First-principles data

RhZn7 (space group Fm-3m) was studied in r2SCAN, where its mass fraction released as Zn in the first step equals 17.5 %.